crystal & symmetry & case & theory & result \\
\hline
cuprous ferrite & I213, #199 & - & r²SCAN+U & magnetisation with spins free to turn 0.00 T; lead of the lowest order, collinear or not, over parallel spins 193 meV per magnetic atom \\
Sc5C3As & Pbam & - & r2SCAN & net magnetic moment 0.00 μB per atom \\
Ca4Mg3H14 & P-62m & (11-20) surface & r2SCAN & surface energy 0.70 J/m² \\
Hg3AsSe4Br & P63mc, #186 & - & r²SCAN+rVV10 & bulk modulus 31 GPa \\
InBS3 & R32, #155 & - & r²SCAN+rVV10 & density 3.59 g/cm³; energy above competing phases 207 meV/atom; cohesive energy 4.05 eV/atom; states at Fermi level 0.02 per eV per atom \\
Gd2SnO4 & C2/c, #15 & - & r²SCAN+rVV10 & density 7.52 g/cm³; energy above competing phases 99 meV/atom; cohesive energy 6.40 eV/atom \\
AlRuVO5 & P2/c, #13 & - & r²SCAN+U & net magnetic moment 0.00 μB per atom \\
In2WN2 & P-3m1, #164 & - & r2SCAN & formation energy -0.12 eV per atom \\
Rb2LaF5 & Pnma & (100) surface & r2SCAN & surface energy 0.32 J/m² \\
BeReN3 & C2/m, #12 & - & r2SCAN & net magnetic moment 0.00 μB per atom \\
Hf2SnO6 & P21/c, #14 & - & r²SCAN+rVV10 & density 9.04 g/cm³; energy above competing phases 21 meV/atom; cohesive energy 6.98 eV/atom \\
manganese orthosilicate & R-3, #148 & (21-31) surface plane & r2SCAN & surface energy 0.96 J/m² \\